Q: What does r2SCAN give for CaMnGe (space group P4/nmm, tetragonal)?
A: The Mn 3d orbital occupancy per atom is 5.5, the barycentre of the filled part of the Mn 3d band referenced to the valence band edge E_v is -3.43 eV, the Ge 4s orbital occupancy per atom is 1.6, the barycentre of the filled part of the Ge 4s band referenced to the valence band edge E_v is -8.68 eV, the Ge 4p orbital occupancy per atom is 4.1 and the barycentre of the filled part of the Ge 4p band referenced to the valence band edge E_v is -2.40 eV.

Task: estimate the r2SCAN result for Fe₃Ni₂ (space group R-3m, rhombohedral).
Answer: Fe 3d orbital occupancy per atom 6.7, occupied Fe 3d band centre relative to E_F -2.89 eV, Ni 3d orbital occupancy per atom 8.8 and occupied Ni 3d band centre relative to E_F -2.36 eV

Task: estimate the r2SCAN+U result for TlMnP₃O₉ (space group Pnma, orthorhombic).
Answer: Tl 6s orbital occupancy per atom 2.0, barycentre of the filled part of the Tl 6s band referenced to the valence band edge E_v -3.12 eV, Tl 6p orbital occupancy per atom 0.4, barycentre of the filled part of the Tl 6p band referenced to the valence band edge E_v -4.22 eV, Mn 3d orbital occupancy per atom 5.1 and barycentre of the filled part of the Mn 3d band referenced to the valence band edge E_v -1.46 eV

Task: estimate the r2SCAN result for Sc₄ZnGa₃ (space group R-3m, rhombohedral).
Answer: Ga 4p orbital occupancy per atom 2.6 and occupied Ga 4p band centre relative to E_F -2.52 eV

Q: What does r2SCAN give for Ba₂Al₇Ge (space group P-4m2, tetragonal)?
A: The Ge 4p orbital occupancy per atom is 2.9 and the occupied Ge 4p band centre relative to E_F is -3.29 eV.

Q: What does r2SCAN give for Na₃CrNp₂S₆ (space group C2/m, monoclinic)?
A: The Cr 3d orbital occupancy per atom is 4.6, the barycentre of the filled part of the Cr 3d band referenced to the valence band edge E_v is -3.01 eV, the Np 6d orbital occupancy per atom is 2.0, the Np 5f orbital occupancy per atom is 4.2, the barycentre of the filled part of the Np 5f band referenced to the valence band edge E_v is -0.70 eV and the S 3p orbital occupancy per atom is 4.8.

Q: What does r2SCAN give for Y₂RhGa₃ (space group P6₃/mmc, hexagonal)?
A: The Y 4d orbital occupancy per atom is 2.1, the occupied Y 4d band centre relative to E_F is -2.49 eV, the Rh 4d orbital occupancy per atom is 8.3, the occupied Rh 4d band centre relative to E_F is -2.88 eV, the Ga 4s orbital occupancy per atom is 1.0 and the occupied Ga 4s band centre relative to E_F is -7.02 eV.

Q: What does r2SCAN give for Mn₂Ni₃Rh₃ (space group Pmmm, orthorhombic)?
A: The Mn 3d orbital occupancy per atom is 5.6, the occupied Mn 3d band centre relative to E_F is -2.68 eV, the Ni 3d orbital occupancy per atom is 8.8, the occupied Ni 3d band centre relative to E_F is -1.99 eV, the Rh 4d orbital occupancy per atom is 8.4 and the occupied Rh 4d band centre relative to E_F is -2.78 eV.